Simulation summary

Sr4Pd3Ag (Pmm2) / r2SCAN meta-GGA / atomic volume: 28.2 Å^3/atom
ZrRhGe (P-62m) / r2SCAN meta-GGA / atomic volume: 16.6 Å^3/atom
LiLa2AgO2S2 (P-4m2) / r2SCAN meta-GGA / atomic volume: 18.3 Å^3/atom
Rb3PbCr2Br9 (Cm) / r2SCAN+U+rVV10 / atomic volume: 32.5 Å^3/atom
Ni3BAs (C2/m) / r2SCAN meta-GGA / atomic volume: 10.8 Å^3/atom
MnP2S8 (P-1) / r2SCAN+rVV10 / atomic volume: 22.0 Å^3/atom
Sr3ZnN (Pm-3m) / r2SCAN+rVV10 / atomic volume: 28.4 Å^3/atom
MoNi2Pt (Pnma) / r2SCAN meta-GGA / atomic volume: 12.8 Å^3/atom
NaLi3(NO3)4 (R32) / r2SCAN meta-GGA / atomic volume: 10.3 Å^3/atom
Cs2B12Br12 (R-3) / r2SCAN+rVV10 / atomic volume: 24.9 Å^3/atom
Sc2WMoC3 (Cm) / r2SCAN meta-GGA / atomic volume: 13.0 Å^3/atom
Rh2IrPt9 (P4/mmm) / r2SCAN meta-GGA / atomic volume: 14.9 Å^3/atom
Y2AuAl (P4/mmm) / r2SCAN meta-GGA / atomic volume: 23.6 Å^3/atom
ZrNbZn17 (R3m) / r2SCAN meta-GGA / atomic volume: 14.5 Å^3/atom
CaAg2F5 (Pbcn) / r2SCAN meta-GGA / atomic volume: 15.5 Å^3/atom
Fe3GeN (P-4m2) / r2SCAN meta-GGA / atomic volume: 11.5 Å^3/atom
NpFeRh2 (P4/mmm) / r2SCAN meta-GGA / atomic volume: 16.1 Å^3/atom
Li3TiF8 (Cmcm) / r2SCAN meta-GGA / atomic volume: 11.3 Å^3/atom
Rb3NpV2Se6 (C2/m) / r2SCAN+rVV10 / atomic volume: 26.8 Å^3/atom
CrIrO4 (I41md) / r2SCAN+U / atomic volume: 10.2 Å^3/atom
Ni2RhCu3 (P21/m) / r2SCAN meta-GGA / atomic volume: 11.7 Å^3/atom
BaPdZnIn2 (P4/nmm) / r2SCAN meta-GGA / atomic volume: 25.2 Å^3/atom
Mo2Ni8Pd (C2/m) / r2SCAN meta-GGA / atomic volume: 11.8 Å^3/atom
BaNiP (P21/c) / r2SCAN meta-GGA / atomic volume: 22.5 Å^3/atom